Compound  Symmetry  System  Method  Nuclear quadrupole coupling constant (NQCC) of gallium-69 [MHz]  Voronoi spin population of the atom [electrons]
wurtzite GaN  P63mc  Co on Ga's site, charge +1, spin 5/2, about C3v symmetry, nucleus: Ga with 4 N at 1.93 to 1.99 Å, 3.19 Å from the atom with the most spin, mean of 3 alike  DD-PBE0 on HSE06 geometries  14.9  0.011